First-principles data

According to HSE06, interstitial Ti in cristobalite-like GeSe2 [I-42d] (remark: a lower state may be missing; less sure for a partly filled d or f shell; the host's gap may be too narrow; this method missed its lab check) has a (2+/0) defect level above the top of the valence band of 1.38 eV, a (2+/0) defect level below the bottom of the conduction band of 1.06 eV, a (0/1-) defect level above the top of the valence band of 1.80 eV, a (0/1-) defect level below the bottom of the conduction band of 0.64 eV, a (1-/3-) defect level above the top of the valence band of 2.08 eV and a (1-/3-) defect level below the bottom of the conduction band of 0.36 eV. At the r2SCAN level, Si-doped GaSb (F-43m, 6.25% of Ga sites substituted, 1.1×10²¹ cm⁻³) (neutral dopants in a periodic supercell, lattice constants fixed at the undoped r2SCAN+rVV10 values, without SOC) (remark: the same calculation in HSE06 missed its lab check) shows a calculated change in Eg on adding as many electrons to the undoped host in jellium of 0.000 eV. According to r2SCAN+rVV10, the etch step (*Ge)(*GeH)2Ge• + CHF3(g) → (*Ge)(*GeH)2GeF + CHF2(g) (the dangling bond taking F from CHF3) on Ge(110) with a monolayer of H (one on each outermost Ge atom) (simulation box with 1.36 nm² in-plane area) has a bond length d_Ge–F in the product for the bond formed in the reaction of 1.78 Å. According to r2SCAN+rVV10, the nonpolar Pbcn phase of Hf0.5Zr0.5O2 with 6.25% cation-site Sc and 3.12% anion-site Cl substitution (zero stress, one Hf15Zr15Sc2O62Cl2 special quasirandom structure (SQS)) (remark: not checked against measurements) has a shortest lattice parameter of the pseudocubic cell of 4.978 Å, a middle pseudocubic lattice parameter of 5.226 Å and a longest edge of the pseudocubic cell of 5.721 Å.